gas-phase dissociative electron attachment e⁻ + Y(NH2)(NEtMe)2 → Y(NH2)(NEtMe)⁻ + NEtMe | PBE0-D3(BJ)//ωB97X-D3(BJ) (remark: not checked against measurements) | thermochemical threshold energy at 0 K 2.76 eV
2H-WS₂:I (P63/mmc, [I] = 7.7×10²⁰ cm⁻³, 2.08% of S sites), bulk layered material, ordered neutral dopants, lattice constants fixed at pristine r2SCAN+rVV10 values, SOC neglected | LAK on r²SCAN+rVV10 geometries (remark: not checked against measurements; its carriers are neither clearly free nor bound) | dopant scattering potential for electrons (rms matrix element times cell volume, between states 0.66 Å⁻¹ apart and 0.00 eV from the band edge) 63 eV Å³
WCl₅ on the bare Y₂O₃(111) surface, bixbyite structure, molecularly adsorbed at 0.52 per nm² | r²SCAN+rVV10 | shortest bond from adsorbate Cl to surface Y 2.88 Å | shortest bond from adsorbate W to surface O 1.82 Å | largest change in W-Cl bond length on adsorption 0.359 Å
amorphous InGaZnO_x (In/Ga/Zn molar ratio 1/4/1), O atom (bonded to 3 Ga; 2.84 Å from the defect) at an O vacancy (charge 0; the missing O was bonded to 1 In, 2 Ga and 1 Zn; nearest metals Ga at 1.5 Å, Zn at 1.7 Å, Ga at 2.3 Å, In at 2.3 Å and Ga at 3.5 Å) | HSE06 on r²SCAN geometries (remark: such values missed their lab check; a learned potential made the glass) | quadrupole coupling C_Q of ¹⁷O 5.19 MHz
oxidation of the Si-Ge bond in the SiGe cluster model Si(OH)₂F-GeH₃ by aqueous peracetic acid, 3 extra explicit H2O, [etchant] = 1 M, multistep oxidation pathway | ωB97M-V/SMD//B3LYP-D4 (remark: this method missed its lab check; the change with temperature is unreliable; ωB97M-V's barriers for Ge and SiGe are far above those from measured etch rates) | Gibbs energy barrier at 80 °C (largest rise from the reactants or any minimum reached first) 79.9 kJ/mol | log10 of the Eyring rate per bond in s⁻¹ (80 °C, 1 mol/L of etchant) 1.0
tetragonal P4mm PbTiO₃(001) ferroelectric capacitor with Al(001) electrodes under short-circuit boundary conditions, 16 cation planes, TiO₂/PbO terminated (bottom/top), fcc Al electrodes strained to the film, abrupt monodomain model, P pointing away from the top interface | PBEsol on r²SCAN+rVV10 geometries (remark: not checked against measurements; an electrode reconstructed; sensitive to the k-mesh; carriers spilled into the film in r2SCAN+rVV10, so barriers and fields reflect a pinned band edge, not the interface) | out-of-plane electric field in the film (negative if it opposes the polarization) -2.4 MV/cm
rutile GeO₂ (#136), vanadium-on-germanium substitution, global-minimum configuration found for each charge state | DFT-HSE06 (remark: the supercell may bias an open shell's anisotropy; not checked against measurements) | change in formation energy at a hydrostatic volume change of -1.5% (charge -1, Fermi level at the valence band top) 102 meV | change in formation energy at a hydrostatic volume change of +1.5% (charge -1, Fermi level at the valence band top) -97 meV | change in formation energy at -2% biaxial strain in the (001) plane (charge -1, Fermi level at the valence band top) 146 meV | change in formation energy at +2% biaxial strain in the (001) plane (charge -1, Fermi level at the valence band top) -82 meV | change in formation energy at -1% strain under uniaxial stress along [100] (charge -1, Fermi level at the valence band top) 22 meV | change in formation energy at +1% strain under uniaxial stress along [100] (charge -1, Fermi level at the valence band top) -10 meV
Si₃Ti₅ (#193), Sb impurity, element-rich limits at μi = μi(pure element) or where a vacancy formation energy reaches zero, other compounds neglected | PBEsol on r²SCAN geometries (remark: the same calculation in r2SCAN missed its lab check; this route is in doubt) | equilibrium activation energy of diffusion by Ti vacancies, from its most stable site (Ti-rich) 8.79 eV | equilibrium activation energy of diffusion by Ti vacancies, from its most stable site (Si-rich) 4.49 eV
clean Si(001)-2×1, calculated in a cell of four dimers, neutral N atom on Si's site, 1.18 nm² cell | r²SCAN+rVV10 (remark: includes a rearrangement of the surface) | mean length of the N atom's bonds to the host (in the top atomic layer) 1.82 Å | mean length of the N atom's bonds to the host (in the third atomic layer (between the dimer rows)) 1.83 Å | mean length of the N atom's bonds to the host (in the third atomic layer (under a dimer row)) 1.95 Å | mean length of the N atom's bonds to the host (in the fourth atomic layer (between the dimer rows)) 1.83 Å | mean length of the N atom's bonds to the host (in the fourth atomic layer (under a dimer row)) 1.82 Å | mean length of the N atom's bonds to the host (in the sixth atomic layer) 2.01 Å
short-circuited RuO₂(100)/Pca2_1-HfO₂(001)/RuO₂(100) heterostructure with each electrode terminated by its O plane, 8 cation planes thick, rutile RuO2 strained to fit the film, abrupt single-domain model, polarization counted from cubic fluorite, polarized from bottom to top, with one O moved from the film's outermost layer into the electrode at the bottom interface, one per 79 Å², neutral cell | spin-polarized r²SCAN+rVV10 on geometries relaxed without spin (remark: the same calculation in r2SCAN+rVV10 missed its lab check; an electrode reconstructed) | energy to move that O into the electrode 3.95 eV
theta-Al₂O₃, Hf_Al-Ga_Al complex, charge 0, spin 1/2, on the Al site with 4 O at a mean 1.77 Å and the Al site with 6 O at a mean 1.93 Å, about C1 symmetry, nucleus: Al with 6 O at 1.80 to 2.01 Å, 4.42 Å from the atom with the most spin | r²SCAN on HSE06 geometries (remark: this charge is never the stable one) | quadrupole coupling eQVzz/h of ²⁷Al -6.71 MHz | net spin on the atom (in its Voronoi cell) 0.008 electrons
cubic BN (F-43m) doped with C on 6.25% of the N sites (5.3×10²¹ cm⁻³), periodically doped with neutral impurities, r2SCAN cell parameters from before doping, excluding SOC | HSE06 on r²SCAN geometries (remark: not checked against measurements) | Fermi level below the valence band edge (undoped host with as many holes in jellium) 0.564 eV
OH-terminated α-cristobalite SiO₂(101) with 4.9 OH nm⁻² as single silanols, reaction O-Si(SiCl3)Cl2* + Me2NNH2 → O-Si(SiCl3)Cl(NHNMe2)* + HCl (co-reactant's ligand exchange; following O-H* + Si2Cl6 → O-Si(SiCl3)Cl2* + HCl; the grafted Si is bonded to one O of the surface; SiCl3 = trichlorosilyl), in-plane supercell area of 1.63 nm² | r²SCAN+rVV10 | change in the cell's outward dipole (after the step, with any gaseous product gone, from the surface before the step) 0.20 e Å
AlPd (#198), O at a vacancy of Pd near Pd on Al's site | PBEsol + defect scattering theory (remark: not checked against measurements; another form has nearly the same energy) | residual resistivity in the dilute limit 72.9 μΩ cm per at.%
N₂OSi₂ (#36), O_N-C_N complex, charge +1, spin 1/2, about C1 symmetry, nucleus: Si with 1 O at 1.62 Å, 2 N at 1.71 to 1.73 Å and 1 C at 1.82 Å, 1.82 Å from the atom with the most spin | DD-PBE0 on HSE06 geometries | net spin on the atom (in its Voronoi cell) 0.013 electrons
a-InZnO (In:Zn = 1:2), O atom (bonded to 2 In and 2 Zn; 3.19 Å from the defect) at interstitial H (charge -1; as a hydroxyl; nearest metals Zn at 2.4 Å, In at 2.5 Å, Zn at 2.6 Å, In at 2.7 Å and Zn at 2.7 Å) | LAK on r²SCAN geometries (remark: such values missed their lab check; a learned potential made the glass; it may ionize in a larger cell; metals trap two of the electrons, and in HSE06 such forms are almost never as stable as charge +1) | quadrupole coupling C_Q of ¹⁷O 1.79 MHz
F on O's site in amorphous InGaZnO4 of low density (5.24 g/cm³), at an O site originally bonded to Ga at 1.86 Å, Ga at 1.88 Å, Zn at 2.04 Å | DD-PBE0 (remark: a learned potential made the glass; not checked against measurements; one site in one model; a lower form exists) | Fermi level, counted upwards from the conduction band minimum, at which the ion takes two electrons and parts into a neutral O vacancy and a distant ion (charge +1) 0.15 eV
product complex of the gas-phase protolysis NiCp2 + HBr → NiCpBr + CpH, triplet state | ωB97M-V//ωB97X-D3(BJ) (remark: not checked against measurements) | enthalpy at 298 K relative to the separated reactants -42.0 kJ/mol
RhSi (#62), Sᵢ, p(H₂S) = p(H₂) = 1 bar, assuming no compound formation | RPBE on rescaled r²SCAN geometries (remark: not checked against measurements) | log10 of the solubility in S atoms per host atom (100 °C) -56.5 | log10 of the solubility in S atoms per host atom (400 °C) -32.8 | log10 of the solubility in S atoms per host atom (800 °C) -21.7
hydroxylated w-ZnO(0001) with a bridging OH coverage of 5.6 nm⁻², S atom (in SH; bonded to H, and to Zn of the surface) of the adsorbed product of the step OH* + H2S → SH* + H2O, surface coverage 0.92 nm⁻² | HSE06 ΔSCF on r²SCAN+rVV10 geometries (remark: its lab check passed, but had no case like this; the slab has an unscreened polarization field; the slab's own field lowers the top's lines by roughly 0.2 eV against the substrate's; the product may have lower forms) | core-level S 2p3/2 binding energy (from the vacuum level of the adsorbate-free surface, calibrated to one measured line) 164.87 eV
gaseous AgBrC5F6N2, the monomer of Ag3(C5BrF6N2)3 (C5BrF6N2 has SMILES FC(F)(F)c1n[n-]c(C(F)(F)F)c1Br), from the crystal with space group Pbca, 8 formula units per primitive cell | rev-vdW-DF2 | dipole moment 7.76 D
saturated GaN(101̄0) with one Ga–NH₂ bond per topmost Ga and one N–H bond per topmost N, gain peak (mostly the N-H stretch of hydrogen-bonded NH bonded to Ga and Hf) in the infrared difference spectrum (after less before, reacting groups only, field normal to the surface, 20 cm-1 line width) of the step N-H* + HfCl4 → N-HfCl3* + HCl, in-plane cell area of 1.0 nm² | r²SCAN+rVV10 (remark: the product may have lower forms) | harmonic wavenumber 3248 cm-1
antiparallel bilayer of GaSe-type AlS on PtS2 sliding from AbC AccA to AbC BaaB stacking, stacking notation starts at the bottom, capitals mark anions, common in-plane lattice imposed on the layers | DFT (LDA) (remark: not checked against measurements) | peak interlayer shear stress (out of AbC AccA stacking) 484 MPa
amorphous InGaZnO_x (In/Ga/Zn molar ratio 5/1/6), Zn atom (bonded to 5 O; 3.76 Å from the defect) at an O vacancy holding one H (charge +1; as H on metal; the missing O was bonded to 3 In; nearest metals In at 2.1 Å, In at 2.3 Å, In at 2.5 Å, Zn at 3.4 Å and In at 3.5 Å) | DFT-r2SCAN (remark: not checked against measurements; a learned potential made the glass; without the cell's charged background, about 0.2 eV higher per unit of positive charge; with the core hole its sign may differ) | initial-state Zn 1s binding-energy shift (relative to its element's mean in the defect-free film) 0.06 eV | initial-state Zn 1s binding-energy shift (relative to the same atom without the defect) 0.07 eV